Compound; Space group; Case; Method; Result
Li2CuTeS3I; Cm; -1% biaxial strain in the (010) plane; PBE; strain energy Es 1.172 meV per atom
Li2GeO3; Cmc21; +0.5% biaxial strain in the (010) plane; r2SCAN; "strain energy Es 0.248 meV per atom; average in-plane stress (tensile positive) 0.751 GPa"
ordered Hg0.25Zn0.75Se0.5Te0.5; Pmm2; +1% biaxial strain in the (001) plane; PBE+D3(BJ); "strain energy Es 0.911 meV per atom; average in-plane stress (tensile positive) 0.550 GPa"
BaSrTi2O6; P4mm; +2.4% uniaxial strain along [100], other dimensions held; RPBE; "strain energy Es 5.415 meV per atom; uniaxial normal stress (compression negative) 5.291 GPa"
ordered Mg0.5Zn0.5SiN2; P21; -0.8% uniaxial strain along [100]; PBEsol; "strain energy Es 0.606 meV per atom; uniaxial normal stress (compression negative) -2.208 GPa"
ordered ZrTa0.5Nb0.5S2Se2; -; 2D form, +1.5% biaxial strain in its plane; r2SCAN; "strain energy Es 4.860 meV per atom; average in-plane stress σ2D (+ tensile, − compressive) 1.401 N/m"
AlF3 (aluminum fluoride); Pm-3m; +0.75% biaxial strain in the (111) plane; MACE-MPA-0 (machine-learned potential); "strain energy Es 0.896 meV per atom; average in-plane stress (tensile positive) 1.574 GPa"
ordered W0.5Mo0.5Se2; P21/m; -1.2% uniaxial strain along [100]; LDA; "strain energy Es 1.811 meV per atom; uniaxial normal stress (compression negative) -2.401 GPa"